Simulation summary

When the etch step CH3Cl(g) → CH3 (on 1 N) + Cl (on 1 Ga) (CH3Cl breaking its C-Cl bond) on pristine GaN(10-10) (0.99 nm² surface cell) is calculated with r2SCAN+rVV10 (remark: charges from the smooth valence density), the Bader charge on the reacting Ga in the TS is 1.61 e, the Bader charge on the reacting N in the TS is -1.45 e, the Bader charge on the reacting C in the TS is -0.10 e and the Bader charge on the reacting Cl in the TS is -0.49 e.